Calculated properties

Crystal  Space group  Case  Functional  Remark  Result
reactant complex of the gas-phase oxidative addition Rh(C2H4)2(acac) + PH3 → RhH(C2H4)2(acac)(PH2)  -  singlet; acac: acetylacetonate  ωB97X-D3(BJ)  -  entropy minus the summed entropies of the isolated reactants, all at 1 bar and 298 K -148.9 J/(mol K); total Hirshfeld charge of the reactant 1 fragment -0.21 e
the reaction HCOOH* → HCO* + OH* on Ru(0001) precovered with 1.3 chd per nm²  -  1.59 nm² cell, chd: 1,3-cyclohexadiene  optB88-vdW//rev-vdW-DF2  the same calculation in rev-vdW-DF2 missed its lab check on clean surfaces' barriers; the search may have missed a lower arrangement of the layer  reaction barrier measured from the adsorbed reactant 0.15 eV
bare rutile SnO2(110)  -  ordered monolayer of the sulfonic acid C8H18O3S (R-SO3H → RSO3* + H*, R = octyl, H* on a surface anion), 3.11 molecules per nm², 2 per cell  optB88-vdW on rev-vdW-DF2 geometries  not checked against measurements; sensitive to the slab's thickness  average reaction energy per adsorbate (uncoated surface and gas as reference, negative = favourable) -3.56 eV
amorphous Ga-Zn oxide (Ga:Zn = 1:5)  -  O atom (bonded to 1 Ga and 2 Zn at 1.81 to 2.00 Å), defect-free, quenched sample 5  HSE06 on r2SCAN geometries  such values missed their lab check; a learned potential made the glass; the sign means little, as η is near 1  C_Q(¹⁷O) -4.06 MHz
homogeneous gas-phase protolytic reaction between TaBr2Cl3 and HCl producing TaBrCl4 and HBr  -  -  ωB97X-D3(BJ)  -  length of the first reactant's tantalum–bromine bond undergoing reaction 2.42 Å; Ta–Br Mayer bond order in the first reactant (reacting bond) 1.22; Hirshfeld atomic charge on tantalum in reactant 1 0.55 e; r(H-Cl) for the reacting bond of reactant 2 1.28 Å; Mayer bond index for the H-Cl bond that reacts in the second reactant 0.99
h-BN  -  Mg_B-B_N, at the measured lattice, charge +2, spin 1/2, about Cs symmetry, nucleus: Mg with 3 N at 2.15 to 2.18 Å and 1 B at 2.28 Å, part of the defect, 2.28 Å from the atom with the most spin  PBEsol on HSE06 geometries  the sign means little, as η is near 1  CQ(²⁵Mg) 11.0 MHz
amorphous gallium-zinc oxide (1:2 Ga:Zn)  -  O atom (bonded to 1 Ga and 2 Zn; 3.15 Å from the defect) at an O vacancy (charge +2; the missing O was bonded to 1 Ga and 2 Zn; nearest metals Zn at 2.4 Å, Ga at 2.4 Å, Zn at 3.0 Å, Zn at 3.2 Å and Zn at 3.5 Å)  r2SCAN  not checked against measurements; a learned potential made the glass; without the cell's charged background, about 0.2 eV higher per unit of positive charge; with the core hole its sign may differ  O 1s binding energy shift in the initial-state approximation, relative to the O mean in the pristine film 0.35 eV; O 1s binding energy shift without final-state effects, relative to the same atom in the absence of the defect 0.26 eV
bare Ag(111)  -  ordered monolayer of the phosphonic acid C6H7O3P (R-PO(OH)2 → RPO3* + H2, R = phenyl), 3.97 molecules per nm², 2 per cell  optB88-vdW on rev-vdW-DF2 geometries  not checked against measurements; noisy by about 0.05 eV  bare-surface work function Φ0 4.81 eV
3C-SiC  -  H_i-Va_C, 3C polytype, charge 0, C2v symmetry, atom: the defect's H, with 2 Si as neighbours  r2SCAN  -  single-atom spring constant k_max along the stiffest direction with all other atoms clamped 6.02 eV/Å²; self-force constant along the middle principal axis with the rest of the lattice frozen 3.89 eV/Å²; minimum principal value of the onsite force-constant tensor Φii (all other atoms clamped) 2.98 eV/Å²; H − D isotopic difference in harmonic zero-point vibrational energy (ZPVE) 57 meV
amorphous SiO2 with 4.1 F per nm²  -  ligand transfer F* + In(CH3)3 → CH3* + InF(CH3)2, which hands CH3 to a top Si atom (originally bonded to 3 O and 1 F), 1.45 nm² cell  r2SCAN+rVV10  one patch of a glass that a learned potential made; the surface is metastable, as it has a lower form  zero-point correction to the activation barrier from the adsorbed state 0.02 eV; ZPE correction to the transition-state energy (vs. separated reactants) 0.06 eV; ZPVE correction to the adsorption energy before reaction 0.03 eV; zero-point energy correction to the reaction energy, from separated reactants to separated products 0.03 eV
GaN(0001) surface with 3/4 of the topmost Ga atoms terminated by OH and the remaining 1/4 by H2O  -  N atom (in C5H16NSi, which has no bond to the surface; bonded to H, 2 C and Si; donating an H bond to O) of reacted SiMe3(NMe2) (turned into C5H16NSi (with H from the slab, with no bond to the surface)), coverage 0.95 per nm²  r2SCAN ΔSCF on r2SCAN+rVV10 geometries  not checked against measurements; the slab has an unscreened polarization field; the surface is metastable, as it has a lower form; other products may be lower  N 1s CLS (reference: N bonded to 2 C and 1 Si in gaseous TMSDMA) 2.49 eV; initial-state contribution to ΔEB(N 1s), referenced to the N site with one Si and 2 C neighbors in (CH3)3SiN(CH3)2(g) 3.53 eV; N 1s final-state shift relative to N bonded to 2 C and Si in gas-phase DMATMS -1.04 eV
polar o-phase (Pca21) Hf0.5Zr0.5O2 (111) layer between two grounded Pt (111) contacts  -  6 cation planes thick, ordered alloy, fcc Pt strained to fit the film, abrupt single-domain model, polarization counted from cubic fluorite, with 1/2 O added and 1/2 H added for each outermost cation at its top interface, at the bottom electrode  r2SCAN+rVV10  this method missed its lab check; an electrode reconstructed; includes any change in the interface's bonding  change in the interfacial barrier EC − EF on ferroelectric switching (P away from minus toward the electrode) 0.14 eV; effective screening length of the electrodes 0.021 Å
zircon (ZrSiO4)  -  Va_O-Y_Zr, charge +1, atom: Zr with 7 O at 2.07 to 2.40 Å, 2.4 Å from the defect  r2SCAN ΔSCF  such values missed their lab check, which had only other elements  Zr 3d XPS chemical shift relative to the defect-free host 0.50 eV; initial-state component of the zirconium 3d XPS chemical shift, referenced to the defect-free host 0.47 eV; final-state relaxation contribution to the Zr 3d BE shift from the perfect-lattice value 0.03 eV
excess nitrogen atom in a-Ru72B28  -  in one cell, at the highest saddle of the easiest endless path, with nearby atoms B 1.57, Ru 2.01, Ru 2.01, Ru 2.02, Ru 2.04, Ru 2.49 Å away, without zero-point energy  r2SCAN  not checked against measurements; an unconverged hop may be higher; for H in metallic glasses such barriers are mostly above the measured ones; a learned potential made the glass  activation energy for permeation per atom relative to N2 gas 1.86 eV
step in which adsorbed CH3C(CH3)O and adsorbed O react to give adsorbed CH3C(CH2)O and adsorbed OH on W(110)  -  -  harmonic transition-state theory on RPBE//rev-vdW-DF2  -  common logarithm of the rate constant of the forward reaction in s⁻¹ per site, at 200 °C and unit coverages -1.4; common logarithm of the rate constant of the forward reaction in s⁻¹ per site, at 300 °C and unit coverages 1.0; common logarithm of the rate constant of the forward reaction in s⁻¹ per site, at 400 °C and unit coverages 2.7; log10(k_rev/s⁻¹) at 300 °C, per site at unit coverages 6.8
ZnO  P63mc  wurtzite structure, under a constant hydrostatic tension of 2 GPa, in tension along [0001], other stresses relaxed, stress and strain counted from the hydrostatic state  r2SCAN  -  d(Zn–O) of the most stretched bond at tensile strain ε = 0% 1.991 Å; d(Zn–O) of the most stretched bond at tensile strain ε = 1% 1.993 Å; d(Zn–O) of the most stretched bond at tensile strain ε = 2.5% 2.000 Å; d(Zn–O) of the most stretched bond at tensile strain ε = 5% 2.013 Å; d(Zn–O) of the most stretched bond at tensile strain ε = 7.5% 2.033 Å; d(Zn–O) of the most stretched bond at tensile strain ε = 10% 2.061 Å
OsAl  Pm-3m  bromine trapped by the osmium vacancy  RPBE on rescaled r2SCAN geometries  not checked against measurements; the small cell strains the interstitial, raising its energy  log10 of the vacancy concentration per host atom required to trap 50% of the Br at 100 °C -78.3; log10 of the vacancy concentration per host atom required to trap 50% of the Br at 400 °C -43.8; log10 of the vacancy concentration per host atom required to trap 50% of the Br at 800 °C -27.9
amorphous indium-gallium oxide (1:5 In:Ga)  -  O atom (bonded to 3 Ga at 1.82 to 1.99 Å), defect-free, quenched sample 8  r2SCAN  such values missed their lab check; a learned potential made the glass  C_Q(¹⁷O) 4.98 MHz; quadrupole asymmetry parameter η 0.42
second intermediate in the aqueous cleavage of the Si-N bond of SiCl(OH)2-NHSiH3 (a cluster model of nitride with leftover Cl) by HF2⁻ with NH4⁺  -  3 further explicit waters, etchant at 1 mol/L, its parts already together, associative path; at this point: adduct  ωB97M-V/SMD//B3LYP-D4  -  Wiberg bond order between the central Si and the leaving N 0.48; IAO charge on the central Si atom 1.80 e; IAO atomic charge on the departing N atom -0.96 e; new-bond Si–F Wiberg index 0.59
MoSi2  I4/mmm  Si on Mo's site paired with one Mo vacancy  RPBE  the same calculation in r2SCAN missed its lab check on diffusion in compounds; a lower path may exist; may not be converged with the cell's size  activation energy for diffusion in the basal plane (formation + migration), stoichiometric crystal at 300 °C 9.40 eV; activation enthalpy for diffusion parallel to c, ΔHf + ΔHm, at stoichiometry and 300 °C 11.40 eV
amorphous In-Ga-Zn oxide (In:Ga:Zn = 2:3:1)  -  O atom (neighbours Ga at 1.82 Å (which has 4 O), In at 2.06 Å (6 O), In at 2.20 Å (4 O); 2.41 Å from the defect) at an O vacancy with one H 2.6 Å away (charge -1; as H on metal; the missing O was bonded to 3 In; the metals nearest to the vacant site are In at 1.5 Å, In at 2.0 Å, In at 2.3 Å, Ga at 3.1 Å and Zn at 3.2 Å)  r2SCAN  not checked against measurements; a learned potential made the glass; metals trap two of the electrons, and in HSE06 such forms are almost never as stable as charge +1; without the cell's charged background, about 0.2 eV higher per unit of positive charge; with the core hole its sign may differ  O 1s binding energy shift in the initial-state approximation, relative to the O mean in the pristine film -0.66 eV; O 1s binding energy shift without final-state effects, relative to the same atom in the absence of the defect -0.67 eV
the reaction SiH2CH3* → SiHCH3* + H* on Si-terminated ZrSi2(021) (axes c < a < b)  -  -  rev-vdW-DF2  this method missed its lab check  reaction barrier measured from the adsorbed reactant 0.46 eV
amorphous mixed oxide of indium, gallium and zinc in the atomic proportions 2:1:1  -  O atom (bonded to 2 In and 2 Zn; 3.05 Å from the defect) at an O vacancy (charge 0; the missing O was bonded to 3 In and 1 Zn; nearest metals In at 1.8 Å, Zn at 2.1 Å, In at 2.3 Å, In at 2.3 Å and Ga at 3.3 Å)  r2SCAN  not checked against measurements; a learned potential made the glass; with the core hole its sign may differ  O 1s binding energy shift in the initial-state approximation, relative to the O mean in the pristine film -0.34 eV; O 1s binding energy shift without final-state effects, relative to the same atom in the absence of the defect 0.11 eV
one V atom adsorbed on clean p(2×2)-reconstructed Si(100) with asymmetric dimers  -  -  rev-vdW-DF2  the same calculation in r2SCAN+rVV10 missed its lab check on metal adatoms; the adatom is metastable, as it's lower once it enters or rearranges the surface; it lies within the top layers, so is no ordinary adatom; functionals disagree on its spin  adsorption energy relative to the free atom (negative = bound) -4.758 eV